First-principles data

Calculations on the etch step (*Ge)2(*SiH)SiF + HF(g) + H2O(g) → (*Ge)2SiF2 + *SiH2 + H2O(g) (HF breaking the Si-Si dimer bond, with H2O as the proton's relay; Ge in place of two of the site's Si neighbours) on Si(100)-(2×1), with one H on each dimer atom (1.18 nm² cell) with RPBE//r2SCAN+rVV10 (remark: r2SCAN+rVV10 missed its lab check on barriers) yield an activation barrier relative to the adsorbed state of 1.45 eV, an energy of the TS referenced to the separated reactants of 1.15 eV and an Ea,rev (from the adsorbed products) of 2.05 eV. Calculations on tantalum adsorption system on fcc rhodium (100) with one adsorbed atom per cell (surface area per cell: 116 Å²) with LAK + Boltzmann transport (remark: the same calculation in r2SCAN missed its lab check) yield a surface diffuseness 1 − p (0 = fully specular) of 0.570, a resistivity increase due to surface scattering times film thickness, per surface, for thick films of 3.76 μΩ cm nm, a cross section for diffuse scattering per defect of 15.1 Å² and a defect-induced increase in the resistivity-thickness product, scaled to a defect density of 1 nm⁻² of 0.99 μΩ cm nm. Calculations on interstitial hydrogen near the interface of a HfO2/SiO2 stack on Si0.75Ge0.25(001) strained to the Si lattice (6.6 Å into Si0.75Ge0.25 from its (001) underside (interface 4, with SiO2), Si coordination 2 at defect charge +1 and 1 at defect charge -1) with TASK (remark: one site in one model; a metastable level in HSE06; the same calculation in HSE06 missed its lab check) yield an E(+1/0) − EV, with EV of Si0.75Ge0.25 of 0.53 eV and an E(0/-1) − EV, with EV of Si0.75Ge0.25 of 0.23 eV. With RPBE//r2SCAN+rVV10, we obtain for the etch step (*Ge)2GeF2 + HF(g) + NH3(g) → (*Ge)GeF3 + *GeH + NH3(g) (HF breaking the Ge-Ge back bond, with NH3 as the proton's relay; once the site has reacted with 1 HF) on Ge(111), with one H on each top Ge atom (1.25 nm² cell) (remark: r2SCAN+rVV10 missed its lab check on barriers) an activation barrier relative to the adsorbed reactants of 1.77 eV, a ΔE‡ measured from the separated reactants of 1.21 eV and a reverse barrier height measured from the adsorbed product state of 0.82 eV. With rev-vdW-DF2, we obtain for the formation of Rh(CO)2* and CH3C(CH2)CH3* from Rh(CH3C(CH2)CH3)(CO)2* on RhAl(110) terminated by both Al and Rh atoms (remark: this method missed its lab check) a reaction barrier measured from the adsorbed reactant of 0.63 eV. With hybrid DFT (HSE06), we obtain for an N vacancy near the interface of a Si3N4 layer on the polar faces of GaN (Si3N4/GaN interface #2 (N-polar, (000-1)), 5.3 Å on the amorphous Si3N4 side, bonded to 3 Si) (remark: one site in one model; includes a wider rearrangement of the stack; the defect moves or rebonds away from this site; not converged with the cell's size; this method missed its lab check) an E(+3/+1) − EV, with EV of GaN of 1.59 eV, a distance below the GaN CBM of the Fermi level at which charge states +3 and +1 have equal formation energy of 1.62 eV, a Fermi level above the amorphous Si3N4 VBM at which charge states +3 and +1 have equal formation energy of 1.15 eV and an Ec − E(+3/+1), amorphous Si3N4 of 3.30 eV. With DFT (r2SCAN), we obtain for cubic GaAs (gallium(III) arsenide) [F-43m] (compressive loading in the [110] direction, uniaxial stress state) a ΔV/V0 at a compressive strain of 12% of -7.5 % and a ΔV/V0 at a compressive strain of 14% of -8.7 %. With ωB97M-V//ωB97X-D3(BJ), we obtain for gaseous GeH3(SiMe3) (name: (trimethylsilyl)germane) a Ge 4p AO contribution to the ionized MO (vertical ionization) of 37 %, a Si 3p AO contribution to the ionized MO (vertical ionization) of 24 %, a H 1s AO contribution to the ionized MO (vertical ionization) of 17 %, a C 2p AO contribution to the ionized MO (vertical ionization) of 14 % and a root-mean-square radius of the orbital emptied on vertical ionisation of 2.0 Å. Calculations on an In atom (neighbours O at 2.05, 2.07 and 2.14 Å; nearest metal Zn at 3.25 Å; 3.18 Å from the defect) with the most spin in its sphere at an O vacancy holding one H (charge 0; as H on metal; the missing O was bonded to 2 Ga and 2 Zn; nearest metals Ga at 1.7 Å, Zn at 2.5 Å, Ga at 2.9 Å, In at 3.3 Å and Zn at 3.5 Å) in amorphous InGaZnO4 of low density (5.24 g/cm³) with LAK on r2SCAN geometries (remark: not checked against measurements; a learned potential made the glass; the isotropic part lacks core polarization; this form is never the stable one in HSE06) yield a ¹¹⁵In hyperfine tensor average (Axx + Ayy + Azz)/3 of 5910 MHz, a principal hyperfine parameter Aii of ¹¹⁵In (smallest in magnitude) of 5801 MHz, a ¹¹⁵In hyperfine interaction along the principal axis of second-strongest coupling of 5802 MHz and a ¹¹⁵In HFCC (largest-magnitude principal component) of 6129 MHz. Calculations on substitutional Cu at the Ni site 0.2 Å below the Al/Ni-terminated NiAl(110) surface with RPBE on rescaled rev-vdW-DF2 geometries (remark: the same calculation in rev-vdW-DF2 missed its lab check on pure metals) yield an E_sub (Cu from Cu(s), Ni to FM Ni(s)) of 0.44 eV and an impurity segregation energy, E(this site) − E(same site type 4.2 Å deep) of -0.38 eV. With HSE06 on r2SCAN geometries, we obtain for a Zn atom (bonded to 4 O at 1.91 to 2.04 Å) in amorphous In-Ga-Zn oxide (In:Ga:Zn = 1:1:2) (defect-free, quenched sample 3) (remark: such values missed their lab check; a learned potential made the glass) a ⁶⁷Zn C_Q of 19.3 MHz. With transition-state theory on optB88-vdW//r2SCAN+rVV10, we obtain for the reaction [C6H6N]* + HfCl4 → Cl* + [C6H6N]HfCl3 at a full inhibitor layer of aniline (bound by aniline + OH* → C6H6N* + H2O; 4.5 per nm²) on amorphous Al2O3 surface bearing 7.2 OH groups per nm² (1.11 nm² periodic slab, gas held at 10 Pa) (remark: not checked against measurements; from a constrained structure, not a true saddle; one patch of a glass that a learned potential made; the constraint may raise the top; the slab has a lower form; the true top may be higher; with estimated vibrations) an Arrhenius activation energy for reaction from the adsorbed state (250 °C) of 2.31 eV, a log10 k_fwd (k_fwd in s⁻¹, adsorbed reactant) at 250 °C of -9.7 and a log10 of the reaction probability at 250 °C of -22.9. With rev-vdW-DF2, we obtain for an adlayer of CH3 on Al-terminated θ-CuAl2(001) (1.46 nm² cell) (remark: the surface itself rearranges) a Φ at 4.1 adsorbates per nm² of 4.43 eV, a mean Bader charge per adsorbate at 4.1 per nm² of -0.70 e, a Φ at 6.8 adsorbates per nm² of 4.59 eV, a mean Bader charge per adsorbate at 6.8 per nm² of -0.69 e, a Φ at 8.9 adsorbates per nm² of 4.63 eV and a mean Bader charge per adsorbate at 8.9 per nm² of -0.68 e. Calculations on Ni(cyclo[CCHCHCHCH])Cp adsorbed on Ni/Si-terminated NiSi(111) with RPBE//rev-vdW-DF2 (remark: the same calculation in rev-vdW-DF2 missed its lab check) yield a ΔEf (vs. Ni(s), CH4(g), H2(g)) of 12.62 eV. With DFT (r2SCAN), we obtain for polar orthorhombic (space group No. 29) HfO2 co-substituted with Gd (3.12% of cation sites) and Sc (3.12% of cation sites) plus compensating O-site vacancies (1.56% of O sites) (fully relaxed, one Hf30GdScO63 special quasirandom structure (SQS), single-domain, x_1 along the long axis and x_3 along P, with P referenced to fluorite) (remark: not checked against measurements) an e33 of -1.17 C/m², an e31 of -1.63 C/m², an e32 of -1.31 C/m², an e15 of -0.26 C/m² and an e24 of 0.62 C/m². With ωB97M-V//r2SCAN+rVV10, we obtain for the ligand transfer O* + Hhfac → O-H* + hfac*, which hands hfac to a top Sn atom (originally bonded to 5 O) on clean rutile SnO2(110) surface (1.29 nm² surface cell) (remark: not checked against measurements; sensitive to the slab's thickness) a ΔE_ads before reaction (negative if bound) of -1.82 eV and an E(product) − E(separated reactants) of -3.42 eV.